According to DFT (r2SCAN), Si: silicon with 1 C, 1 O and 2 Si added, structure 8dbcda has an energy from the start of -1.17 eV.